First-principles data

| Crystal | Space group | Functional | Volume [Å³ per atom] |
|---|---|---|---|
| copper scandium chloride CuScCl4 | C2/c | r2SCAN+rVV10 | 23 |
| titanium niobium germanide Ti2NbGe | P4/mmm | r2SCAN meta-GGA | 16 |
| SrFeGe2 | P21/m | r2SCAN meta-GGA | 21 |
| WMoRhIr | Pmmm | r2SCAN meta-GGA | 15 |